Computed values

At the r2SCAN level, Y₂NiRh₃Ge₄ in No. 115 (remark: the magnetic order is undecided) shows a net magnetic moment μ of 0.10 μB/atom.

According to r2SCAN+rVV10, Co₃TiS₅ in No. 164 has a net magnetic moment μ of 0.00 μB/atom.